Computed values

RPBE//rev-vdW-DF2 predicts that the step HF* + O* → OH* + F* on the (110) facet of Mo (remark: not checked against measurements) has a reaction energy with each species adsorbed separately of -0.35 eV.
rev-vdW-DF2 predicts that the reaction N2H4* → 2 NH2* on Ru(10-15) (remark: not checked against measurements) has a reaction energy with each species adsorbed separately of -2.42 eV.
r2SCAN+rVV10 gives the reaction BuPO3H2 → O2P(OH)Bu* + H* (by O-H scission, with the H going to the surface's N; BuPO3H2 = butylphosphonic acid) on clean TiN(100) (cell footprint 1.16 nm²) (remark: not checked against measurements) an E(adsorbed products) − E(separated reactants) of -2.67 eV.
rev-vdW-DF2 on r2SCAN+rVV10 geometries predicts that the reaction Si-O + H2O → Si-OH + H-O of one molecule with one Si-O bond in normal-density amorphous SiO2 generated by bond switching (at a typical Si–O–Si linkage of 156°, breaking bond 1.6 Å, target Si bonded to 4 O, leaving O to 2 Si) (remark: the same calculation in r2SCAN+rVV10 missed its lab check on reaction energies; the glass is a bond-switching model) has a product-state energy with the free molecule plus empty glass as the zero of energy (negative = more stable) of 0.47 eV.